pristine Ta(110), surface Ta atom (bonded to H and 10 Ta, and to C of the adsorbate; 0.1 Å above the adsorbate-free surface's top heavy atom; one of 3 alike) beside reacted InMe3 (split into CH3In (on Ta) and 2 × CH3 (on Ta)), adsorbed at an areal density of 0.81/nm² / r²SCAN+rVV10 (remark: other products may be lower) / bond length Ta-H 2.27 Å / shortest bond length Ta-Ta 2.81 Å / longest bond length Ta-Ta 3.30 Å / bond length Ta-C (to the adsorbate) 2.45 Å